{"compound": "B4Ca3H12O3", "space_group": "Cmc21", "method": "r2SCAN meta-GGA", "RMS atomic displacement (Ca, a axis, 298 K) [Å]": 0.109, "b-axis RMS displacement of Ca at 298 K [Å]": 0.119, "r.m.s. amplitude of thermal vibration of Ca along the c-axis at T = 298 K [Å]": 0.105, "RMS atomic displacement (H, a axis, 298 K) [Å]": 0.196, "b-axis RMS displacement of H at 298 K [Å]": 0.201, "r.m.s. amplitude of thermal vibration of H along the c-axis at T = 298 K [Å]": 0.199}
{"compound": "Ga2SeS2", "space_group": "I41md", "method": "r2SCAN+rVV10", "r.m.s. amplitude of thermal vibration of Ga along the c-axis at T = 298 K [Å]": 0.111, "rms vibrational amplitude of gallium in a direction perpendicular to c at 298 K [Å]": 0.108, "r.m.s. amplitude of thermal vibration of Se along the c-axis at T = 298 K [Å]": 0.118, "rms vibrational amplitude of selenium in a direction perpendicular to c at 298 K [Å]": 0.155, "r.m.s. amplitude of thermal vibration of S along the c-axis at T = 298 K [Å]": 0.108, "rms vibrational amplitude of sulfur in a direction perpendicular to c at 298 K [Å]": 0.105}
{"compound": "Ag6CrSiO8", "space_group": "I41/amd", "method": "r2SCAN meta-GGA", "r.m.s. amplitude of thermal vibration of O along the c-axis at T = 298 K [Å]": 0.124, "rms vibrational amplitude of oxygen in a direction perpendicular to c at 298 K [Å]": 0.119}
{"compound": "KRbS", "space_group": "Pnma", "method": "r2SCAN+rVV10", "RMS atomic displacement (Rb, a axis, 298 K) [Å]": 0.159, "b-axis RMS displacement of Rb at 298 K [Å]": 0.168, "r.m.s. amplitude of thermal vibration of Rb along the c-axis at T = 298 K [Å]": 0.171, "RMS atomic displacement (K, a axis, 298 K) [Å]": 0.168, "b-axis RMS displacement of K at 298 K [Å]": 0.145, "r.m.s. amplitude of thermal vibration of K along the c-axis at T = 298 K [Å]": 0.143}
{"compound": "tetragonal BiBrO", "space_group": "P4/nmm", "method": "r2SCAN+rVV10", "r.m.s. amplitude of thermal vibration of Bi along the c-axis at T = 298 K [Å]": 0.102, "rms vibrational amplitude of bismuth in a direction perpendicular to c at 298 K [Å]": 0.089, "r.m.s. amplitude of thermal vibration of O along the c-axis at T = 298 K [Å]": 0.104, "rms vibrational amplitude of oxygen in a direction perpendicular to c at 298 K [Å]": 0.083, "r.m.s. amplitude of thermal vibration of Br along the c-axis at T = 298 K [Å]": 0.109, "rms vibrational amplitude of bromine in a direction perpendicular to c at 298 K [Å]": 0.109}
{"compound": "As3BrHg2", "space_group": "C2/c", "method": "r2SCAN+rVV10", "RMS atomic displacement (Hg, a axis, 298 K) [Å]": 0.137, "b-axis RMS displacement of Hg at 298 K [Å]": 0.134, "r.m.s. amplitude of thermal vibration of Hg along the c-axis at T = 298 K [Å]": 0.148, "RMS atomic displacement (As, a axis, 298 K) [Å]": 0.109, "b-axis RMS displacement of As at 298 K [Å]": 0.109, "r.m.s. amplitude of thermal vibration of As along the c-axis at T = 298 K [Å]": 0.103}
{"compound": "Cu2O8Ru3", "space_group": "C2/m", "method": "r2SCAN meta-GGA", "RMS atomic displacement (O, a axis, 298 K) [Å]": 0.080, "b-axis RMS displacement of O at 298 K [Å]": 0.071, "r.m.s. amplitude of thermal vibration of O along the c-axis at T = 298 K [Å]": 0.074}
{"compound": "BiInLa2O7", "space_group": "Imma", "method": "r2SCAN meta-GGA", "RMS atomic displacement (In, a axis, 298 K) [Å]": 0.065, "b-axis RMS displacement of In at 298 K [Å]": 0.064, "r.m.s. amplitude of thermal vibration of In along the c-axis at T = 298 K [Å]": 0.064, "RMS atomic displacement (O, a axis, 298 K) [Å]": 0.083, "b-axis RMS displacement of O at 298 K [Å]": 0.084, "r.m.s. amplitude of thermal vibration of O along the c-axis at T = 298 K [Å]": 0.083}
{"compound": "CoNi7Si8", "space_group": "P-1", "method": "r2SCAN meta-GGA", "RMS atomic displacement (Si, a axis, 298 K) [Å]": 0.070, "b-axis RMS displacement of Si at 298 K [Å]": 0.069, "r.m.s. amplitude of thermal vibration of Si along the c-axis at T = 298 K [Å]": 0.068}
{"compound": "Cd2SeTe2Zn", "space_group": "Cmc21", "method": "r2SCAN+rVV10", "RMS atomic displacement (Cd, a axis, 298 K) [Å]": 0.143, "b-axis RMS displacement of Cd at 298 K [Å]": 0.147, "r.m.s. amplitude of thermal vibration of Cd along the c-axis at T = 298 K [Å]": 0.150, "RMS atomic displacement (Zn, a axis, 298 K) [Å]": 0.135, "b-axis RMS displacement of Zn at 298 K [Å]": 0.130, "r.m.s. amplitude of thermal vibration of Zn along the c-axis at T = 298 K [Å]": 0.131}
{"compound": "CoO6Sc2Ti", "space_group": "R3", "method": "r2SCAN+U", "r.m.s. amplitude of thermal vibration of O along the c-axis at T = 298 K [Å]": 0.078, "rms vibrational amplitude of oxygen in a direction perpendicular to c at 298 K [Å]": 0.072}
{"compound": "HgMg2S4Zn", "space_group": "I-42m", "method": "r2SCAN meta-GGA", "r.m.s. amplitude of thermal vibration of Mg along the c-axis at T = 298 K [Å]": 0.114, "rms vibrational amplitude of magnesium in a direction perpendicular to c at 298 K [Å]": 0.113, "r.m.s. amplitude of thermal vibration of Hg along the c-axis at T = 298 K [Å]": 0.157, "rms vibrational amplitude of mercury in a direction perpendicular to c at 298 K [Å]": 0.135, "r.m.s. amplitude of thermal vibration of Zn along the c-axis at T = 298 K [Å]": 0.114, "rms vibrational amplitude of zinc in a direction perpendicular to c at 298 K [Å]": 0.113}
{"compound": "MgO6PtSr3", "space_group": "R-3c", "method": "r2SCAN meta-GGA", "r.m.s. amplitude of thermal vibration of Sr along the c-axis at T = 298 K [Å]": 0.076, "rms vibrational amplitude of strontium in a direction perpendicular to c at 298 K [Å]": 0.073, "r.m.s. amplitude of thermal vibration of Mg along the c-axis at T = 298 K [Å]": 0.069, "rms vibrational amplitude of magnesium in a direction perpendicular to c at 298 K [Å]": 0.080, "r.m.s. amplitude of thermal vibration of Pt along the c-axis at T = 298 K [Å]": 0.051, "rms vibrational amplitude of platinum in a direction perpendicular to c at 298 K [Å]": 0.054}
{"compound": "CuO2Rb3", "space_group": "P21/c", "method": "r2SCAN meta-GGA", "RMS atomic displacement (O, a axis, 298 K) [Å]": 0.155, "b-axis RMS displacement of O at 298 K [Å]": 0.159, "r.m.s. amplitude of thermal vibration of O along the c-axis at T = 298 K [Å]": 0.180}
{"compound": "Mn2GaAl", "space_group": "Pmmm", "method": "r2SCAN meta-GGA", "RMS atomic displacement (Al, a axis, 298 K) [Å]": 0.071, "b-axis RMS displacement of Al at 298 K [Å]": 0.078, "r.m.s. amplitude of thermal vibration of Al along the c-axis at T = 298 K [Å]": 0.074}
{"compound": "GaInMgS4", "space_group": "I-4", "method": "r2SCAN meta-GGA", "r.m.s. amplitude of thermal vibration of S along the c-axis at T = 298 K [Å]": 0.108, "rms vibrational amplitude of sulfur in a direction perpendicular to c at 298 K [Å]": 0.107}
{"compound": "GaInO4Zn", "space_group": "R3m", "method": "r2SCAN meta-GGA", "r.m.s. amplitude of thermal vibration of Zn along the c-axis at T = 298 K [Å]": 0.078, "rms vibrational amplitude of zinc in a direction perpendicular to c at 298 K [Å]": 0.080, "r.m.s. amplitude of thermal vibration of In along the c-axis at T = 298 K [Å]": 0.084, "rms vibrational amplitude of indium in a direction perpendicular to c at 298 K [Å]": 0.059, "r.m.s. amplitude of thermal vibration of Ga along the c-axis at T = 298 K [Å]": 0.066, "rms vibrational amplitude of gallium in a direction perpendicular to c at 298 K [Å]": 0.062}
{"compound": "Sr3Te2S", "space_group": "P-3m1", "method": "r2SCAN+rVV10", "r.m.s. amplitude of thermal vibration of Sr along the c-axis at T = 298 K [Å]": 0.103, "rms vibrational amplitude of strontium in a direction perpendicular to c at 298 K [Å]": 0.102, "r.m.s. amplitude of thermal vibration of Te along the c-axis at T = 298 K [Å]": 0.099, "rms vibrational amplitude of tellurium in a direction perpendicular to c at 298 K [Å]": 0.100, "r.m.s. amplitude of thermal vibration of S along the c-axis at T = 298 K [Å]": 0.103, "rms vibrational amplitude of sulfur in a direction perpendicular to c at 298 K [Å]": 0.101}
{"compound": "Ba4LaRu3O12", "space_group": "C2/m", "method": "r2SCAN meta-GGA", "RMS atomic displacement (Ru, a axis, 298 K) [Å]": 0.067, "b-axis RMS displacement of Ru at 298 K [Å]": 0.072, "r.m.s. amplitude of thermal vibration of Ru along the c-axis at T = 298 K [Å]": 0.069, "RMS atomic displacement (O, a axis, 298 K) [Å]": 0.108, "b-axis RMS displacement of O at 298 K [Å]": 0.117, "r.m.s. amplitude of thermal vibration of O along the c-axis at T = 298 K [Å]": 0.108}
{"compound": "CoGe2MgO6", "space_group": "P-1", "method": "r2SCAN+U", "RMS atomic displacement (Mg, a axis, 298 K) [Å]": 0.071, "b-axis RMS displacement of Mg at 298 K [Å]": 0.080, "r.m.s. amplitude of thermal vibration of Mg along the c-axis at T = 298 K [Å]": 0.080, "RMS atomic displacement (Co, a axis, 298 K) [Å]": 0.067, "b-axis RMS displacement of Co at 298 K [Å]": 0.071, "r.m.s. amplitude of thermal vibration of Co along the c-axis at T = 298 K [Å]": 0.071}
{"compound": "AgNd3Se7Si", "space_group": "P63", "method": "r2SCAN+rVV10", "r.m.s. amplitude of thermal vibration of Se along the c-axis at T = 298 K [Å]": 0.091, "rms vibrational amplitude of selenium in a direction perpendicular to c at 298 K [Å]": 0.092}
{"compound": "Ca2CoNbO6", "space_group": "P21/c", "method": "r2SCAN+U", "RMS atomic displacement (Nb, a axis, 298 K) [Å]": 0.053, "b-axis RMS displacement of Nb at 298 K [Å]": 0.053, "r.m.s. amplitude of thermal vibration of Nb along the c-axis at T = 298 K [Å]": 0.053, "RMS atomic displacement (O, a axis, 298 K) [Å]": 0.073, "b-axis RMS displacement of O at 298 K [Å]": 0.075, "r.m.s. amplitude of thermal vibration of O along the c-axis at T = 298 K [Å]": 0.074}
{"compound": "CuCoO3", "space_group": "R-3", "method": "r2SCAN+U", "r.m.s. amplitude of thermal vibration of Cu along the c-axis at T = 298 K [Å]": 0.056, "rms vibrational amplitude of copper in a direction perpendicular to c at 298 K [Å]": 0.054, "r.m.s. amplitude of thermal vibration of Co along the c-axis at T = 298 K [Å]": 0.050, "rms vibrational amplitude of cobalt in a direction perpendicular to c at 298 K [Å]": 0.048, "r.m.s. amplitude of thermal vibration of O along the c-axis at T = 298 K [Å]": 0.064, "rms vibrational amplitude of oxygen in a direction perpendicular to c at 298 K [Å]": 0.061}
{"compound": "AlLaSe2", "space_group": "Pm", "method": "r2SCAN meta-GGA", "RMS atomic displacement (Se, a axis, 298 K) [Å]": 0.094, "b-axis RMS displacement of Se at 298 K [Å]": 0.090, "r.m.s. amplitude of thermal vibration of Se along the c-axis at T = 298 K [Å]": 0.085}